{"compound": "clean monoclinic ZrO2(001) surface", "system": "surface Zr atom (bonded to 4 O, and to O of the adsorbate; 0.8 Å below the adsorbate-free surface's top heavy atom) beside reacted EtOH (split into C2H5O (on Zr) and H (on O)), coverage 0.93 per nm²", "method": "r2SCAN on r2SCAN+rVV10 geometries", "remark": "the surface is metastable, as it has a lower form; other products may be lower", "atoms-in-molecules (AIM) charge on Zr in the ground state [e]": 2.57, "Bader charge of Zr with the core hole (hole charge included) [e]": 2.62}